{"compound": "acetone adsorbed on fluorinated monoclinic HfO2(-111), with 18.3 F per nm²", "system": "molecular adsorption, coverage 0.76 nm⁻²", "method": "ωB97M-V//r2SCAN+rVV10", "remark": "not checked against measurements; the surface is metastable, as it has a lower form; a bond of the surface opens", "adsorption energy (negative if bound) [eV]": -1.47}
{"compound": "second transition state for Ga–As bond cleavage in Ga(OH)₂(H₂O)-AsH₂ (GaAs cluster model) by H₃PO₄ in aqueous solution", "system": "6 further explicit waters, etchant at 1 mol/L, a path on which the metal first binds the new group; at this point: H transfer", "method": "ωB97M-V/SMD//B3LYP-D4", "Ga-As WBO (bond to leaving group)": 0.84, "intrinsic atomic orbital partial charge on the central gallium atom [e]": 1.11, "IAO atomic charge on the departing As atom [e]": 0.16}
{"compound": "Hf₂NiP", "space_group": "P2₁/m, No. 11", "system": "r2SCAN-relaxed structure, b < a < c", "method": "HSE06 + Boltzmann transport with a constant mean free path", "remark": "the same calculation in r2SCAN missed its lab check; so anisotropic that a polycrystal's value can lie far from the mean", "apparent charge-carrier density from the modulus of the mean Hall constant at 295 K [×10²² cm⁻³]": 1.31, "295 K Hall mobility per nm of MFP [cm2/V·s]": 2.18}
{"compound": "PH₃ on the fully Si–H terminated Si(111) surface", "system": "molecular adsorption, coverage 0.87 nm⁻²", "method": "rev-vdW-DF2//r2SCAN+rVV10", "remark": "not checked against measurements", "adsorption energy (negative if bound) [eV]": -0.14}
{"compound": "gas-phase reaction Mg(NHMe)2 → Mg(NHMe) + NHMe", "method": "PBE0-D3(BJ)", "r(Mg-N), leaving ligand, reactant geometry [Å]": 1.890, "summed Wiberg-Mayer bond order to the departing ligand": 0.42, "relaxed force constant of the cleaved bond, before cleavage [N/m]": 271, "q_Bader(LG), reactant (LG = leaving group) [e]": -0.84, "electronic dissociation energy with fragments kept at their geometries in the reactant [kJ/mol]": 299}
{"compound": "rutile-type TiO₂ with 1 Al and 1 Ta substituted on the Ti sublattice per 8-formula-unit cell", "system": "most stable configuration found, (110)-oriented film coherently strained on RuO₂, Cm symmetry, ideal rutile axes with a ≤ b", "method": "PBEsol", "remark": "the same calculation in PBEsol on the r2SCAN+rVV10 structure missed its lab check; for one orientation of the dopants", "a-axis high-frequency permittivity ε_∞": 6.46, "ε_∞ (E ∥ b)": 6.46, "optical permittivity ε_∞ along c": 7.29}
{"compound": "bare Mo(110)", "system": "P atom (bonded to 4 Mo of the surface) of reacted PCl3 (split into P (on Mo) and 3 × Cl (on Mo)), coverage 0.89 per nm²", "method": "RPBE ΔSCF on r2SCAN+rVV10 geometries", "remark": "its lab check passed, but had no case like this; other products may be lower", "P 2p3/2 core-electron binding energy (CEBE) from E_F on a scale anchored to one measured line [eV]": 128.08}
{"compound": "Cu(111) (clean surface)", "system": "HfCl4 adsorbed on a full inhibitor layer of 1,3-dimethylimidazol-2-ylidene (bound by IMe → C5H7N2* + ½ H2; 3.4 per nm²), surface cell area 1.48 nm²", "method": "rev-vdW-DF2//r2SCAN+rVV10", "remark": "not checked against measurements; the adsorbed precursor has a lower state, perhaps behind a barrier", "adsorption energy of the intact molecule, negative when bound [eV]": -0.60}